Computed values

formula; symmetry; functional; volume [Å^3/atom]
Pt2 Sc1 Sr1 Zn1; F222, no. 22; AM05; 20.7